LDA gives Sn2S3Se [Imm2] (remark: doubtful) a hole mass (harmonic mean over directions) of 0.593 m_e.